formula  symmetry  theory  result  measured
olivine MgFeSiO4  -  r2SCAN+U  magnetic moment 0.0 μB per atom  -
molybdic oxide  No. 7  r2SCAN and r2SCAN+rVV10  refractive indices for light polarised (at θ = 76° from z and φ = 0° from x) 1.945; refractive indices for light polarised (at θ = 14° from z and φ = 180° from x) 2.504; refractive indices for light polarised (along b) 2.553  MoO3 (Pnma): refractive index 2.3